DFT results

We ran PBEsol on a (100) film of ZrMo4 intermetallic (about 7 Å thick ({210} on the underlying cubic axes), with Nb for the outermost Mo) (remark: doubtful) and found that its electronic density of states near the Fermi level (within about 0.2 eV) is 1.016 states/eV per atom. When ScCu2Al3 intermetallic (space group P6/mmm, no. 191) is calculated with PBEsol, the volume per atom is 15.5 Å³ per atom. When the (1 0 0) facet of CoPtNi2 intermetallic (space group I4/mmm, no. 139) (3.6 Å film) is calculated with PBEsol+DMFT, the maximum dynamically screened moment of a d shell in the paramagnetic state is 1.848 μ_B and the largest instantaneous d-shell moment m_inst is 1.957 μ_B. When a neutral missing Ag atom in Ta2AgAl3 intermetallic (space group P63/mmc, no. 194) (36-atom cell, from the pure elements) is calculated with PET-OMAD-S (machine-learned potential), the formation energy E_f is 0.80 eV. Experiment gives Pt (Fm-3m) a mean surface energy of 2.28 J/m² (solid at melting point). We ran WC on the (1 1 0) facet of Pt (space group I4/mmm, no. 139) (11.9 Å film) (remark: doubtful: it includes the strain energy of another functional's geometry) and found that its surface energy is 1.68 J m-2. Measurements on undoped CaF2 (Fm-3m) find a band gap of 11.92 eV. When Bi substituting for Ca in CaF2 (space group Fm-3m) (1 in 16) is calculated with HSE06 (remark: doubtful: the run may have ended in a false, metastable or unconverged electronic or spin state), the calculated largest gap near EF is 6.468 eV and the calculated energy of the lowest unoccupied state relative to the highest occupied state is 0.514 eV. When the (11-20) facet of lead cadmium tin telluride Pb2CdSnTe4 (space group R3m, no. 160) (4.5 Å film) is calculated with MACE-MPA-0 (machine-learned potential), the surface energy is 0.10 J m-2. We ran MS1 on a sheet of magnesium iodide MgI2 (space group R-3m, no. 166) (1 layer) and found that its CBM depth below vacuum is 2.35 eV. We ran HSE06 on a neutral missing Pd atom in a sheet of PdSeO3 (40-atom cell) and found that its CBM depth below vacuum is 6.20 eV. We ran PBEsol on a neutral Gd interstitial in BaGdCl5 (space group C2/c) (28-atom cell) and found that its net μ_spin per cell is 34 μ_B and its maximum atom-resolved spin moment is 6.800 μ_B. When the (1 1 0) facet of potassium sodium phosphide KNa2P (space group Fm-3m, no. 225) (5.1 Å film) is calculated with vdW-DF-cx (remark: doubtful: the gap is so narrow that the bands may be crossed or inverted), the calculated direct band gap is 0.085 eV. When the (100) surface of Rb2NiBr5 (space group I4mm) (7.4 Å film) is calculated with HSE06, the average nearest-neighbor distance is 2.675 Å, the distance between the top and bottom atomic planes of the slab is 6.775 Å and the min. internuclear distance is 2.365 Å. When a neutral B antisite on the Fe site (3-fold site) in Fe12B5Si (space group Immm, no. 71) (36-atom cell, from the pure elements) is calculated with r2SCAN+rVV10 (remark: doubtful: it includes the strain energy of another functional's geometry), the formation energy E_f is 1.37 eV. When the cesium rubidium silver phosphide CsRbAgP (space group Ama2, no. 40) is calculated with HSE06, the calculated Eg is 1.78 eV. When a neutral missing Mo atom (site 3 of 3) in TiMo7 intermetallic (space group R-3m, no. 166) (32-atom cell) is calculated with r2SCAN, the electronic density of states near the Fermi level (within about 0.4 eV) is 0.651 states/eV per atom. When the (11-20) facet of hafnium zirconium nitride HfZr2N (space group R-3m, no. 166) (6.4 Å film) is calculated with HSE06, the work function is 3.06 eV. We ran HSE06 on the (0 1 0) facet of La2Mn2CGe2 (space group C2/m, no. 12) (6.1 Å film) and found that its net magnetic moment μ is 1.05 μ_B/atom. We ran N12 on La4Te3S (space group R-3m, no. 166) and found that its electronic density of states near the Fermi level (within about 0.2 eV) is 0.855 states/eV per atom. We ran TASK on Cu replacing Au in lanthanum gold silicide LaAuSi (space group P63/mmc, no. 194) (12.5% Cu) and found that its electronic density of states near the Fermi level (within about 0.4 eV) is 0.392 states/eV per atom. When La replacing Ca (14-fold site) in Ca3Pd2 intermetallic (space group R-3, no. 148) (1 in 18) is calculated with HSE06, the ΔE_sub is -0.24 eV. When Mg7Y3Ru intermetallic (space group P63/mmc, no. 194) is calculated with r2SCAN, the lattice constant a is 10.20 Å and the cell length c is 6.057 Å. We ran LDA on the titanium nickel gallium nitride Ti4NiGaN2 (space group P-6m2, no. 187) and found that its electronic density of states near the Fermi level (within about 0.4 eV) is 0.640 states/eV per atom. We ran r2SCAN on Hf replacing Mo (site 3 of 5) in TaWMo14 intermetallic (space group P4/mmm, no. 123) (1 in 28) and found that its lattice constant a is 6.338 Å, its cell length c is 6.334 Å, its average nearest-neighbor distance at the 8-coordinate dopant site is 2.789 Å and its relative variation of the volume per atom is 0.776 %. We ran HSE06 on the (10-10) facet of ZrRh3Zn2 intermetallic (space group P-3m1, no. 164) (11.3 Å film) (remark: doubtful: it includes the strain energy of another functional's geometry) and found that its surface energy is 2.15 J m-2.